Simulation summary

According to r2SCAN, BaCu2S2 (I4/mmm, #139) has an elastic constant (C11) of 140 GPa, an elastic constant (C12) of 27.0 GPa, an elastic constant (C13) of 49.6 GPa, an elastic constant (C33) of 121 GPa, an elastic constant (C44) of 28.0 GPa and an elastic constant (C66) of 21.5 GPa.
At the r²SCAN+U level, CrTiO4 (P2/c, #13) shows a gap slope with pressure of 1.3 meV/GPa, a computed gap slope with log volume of -0.31 eV, a computed least direct gap slope with log volume of -1.72 eV, a log moment slope with log volume of 1.03 and a hydrostatic bulk modulus of 240 GPa.
At the r2SCAN level, LaNiHf2N4 (Cmcm, #63) shows a resistivity times mean free path along worst axis of 100 ×10⁻¹⁶ Ω m² and a spin polarisation of current of -82 %.
According to r2SCAN, Sc3Fe2RhGe3 (Amm2, #38) has a states at the Fermi level per eV per atom of its element (Sc 3d) of 0.37, a states at the Fermi level per eV per atom of its element (Fe 3d) of 0.72, a states at the Fermi level per eV per atom of its element (Rh 4d) of 0.41, a states at the Fermi level per eV per atom of its element (Ge 4s) of 0.011 and a states at the Fermi level per eV per atom of its element (Ge 4p) of 0.18.